Simulation summary

r2SCAN+rVV10 predicts that Li3Pd4 [R-3] has a formation energy of -0.31 eV/atom.
DFT-HSE06 gives ordered Mg$_{0.25}$Zn$_{0.75}$O [Pmn2$_1$, orthorhombic] a formation energy of -1.84 eV/atom.
DFT-r2SCAN gives InGeO3 [P-31m] a formation energy of -1.66 eV/atom.
DFT-r2SCAN gives LaMn$_4$Al$_8$ [I4/mmm, tetragonal] a formation energy of -0.34 eV/atom.